Simulation summary

Ruddlesden-Popper Ba2O4Zr, -3% biaxial strain in the (001) plane by GW (G₀W₀@r2SCAN) -> calculated E_gap 4.76 eV
In2Ga2S3Se (P3m1), at 3 GPa by r2SCAN+D3(BJ) -> calculated E_gap 1.41 eV
Bi2In2Sn (C2/m), +1% biaxial strain in the (100) plane by PBEsol -> calculated E_gap 0.00 eV
AlSc2In (P4/mmm) by BEEF-vdW -> calculated E_gap 0.00 eV